First-principles data

[r²SCANh] Li2HfTiRh2GeSi (R3m): ΔH_f = -0.87 eV/atom
[r2SCAN] BeAlAsTe (R3m): ΔH_f = -0.53 eV/atom
[r2SCAN] Cs2HgSiSe4 (Fddd): ΔH_f = -0.96 eV/atom
[HSE06] AgAlSi2As4 (I-4): ΔH_f = -0.18 eV/atom
[r2SCAN] indium trihydride (R-3c): ΔH_f = 0.28 eV/atom
[r²SCAN+rVV10] Cd4SnGe2SiAs8 (P1): ΔH_f = -0.16 eV/atom
[r²SCAN+rVV10] CuPt3O4 (Pmna): ΔH_f = -0.57 eV/atom
[r2SCAN] Ir2Sb5As (C2/m): ΔH_f = -0.38 eV/atom